Simulation summary

We ran HSE06 at r2SCAN's lattice on N on O's site in beta-Ga2O3 [C2/m] (charge -1, at a 4-fold site of O, Cs symmetry) and found that its smallest bond length r(N–Ga) at the defect centre is 1.850 Å.